Simulation summary

Formula & Space group & Method & Volume-specific absorption cross-section σ_abs/V of a small sphere in H₂O (400–700 nm) [μm²/μm³] & Volume-specific absorption cross-section σ_abs/V of a small sphere in H₂O (700–1350 nm) [μm²/μm³] \\
\hline
monoclinic Ga₃Pd₂Hf₂ & C2/m & r²SCAN & 13 & 4.0 \\
Mn3Rh4Ge & I4/mmm & r²SCAN & 14 & 5.0 \\
monoclinic Zn₃Ir₂ & C2/m & r²SCAN & 14 & 4.3 \\
tetragonal Pd₂CaP₂ & I4/mmm & r²SCAN & 18 & 11 \\
orthorhombic La₄ON₃ & Cmmm & r²SCAN & 8.4 & 25 \\
tetragonal PtPdLaSi & P4/nmm & r²SCAN & 17 & 9.3 \\
orthorhombic Ag₂Eu & Imma & r²SCAN & 30 & 6.0 \\
orthorhombic Ni₄Sc₃Si₄ & Immm & r²SCAN & 14 & 4.4 \\
Ba2Pt6GaSn & C2/m & r²SCAN & 16 & 5.8 \\
La2Zn5Si3 & P4mm & r²SCAN & 12 & 4.8 \\
cubic GaRuMnTa & F4̄3m & r²SCAN & 9.9 & 4.9 \\
tetragonal IrNiY₂B₂N₂ & P4̄m2 & r²SCAN & 19 & 10 \\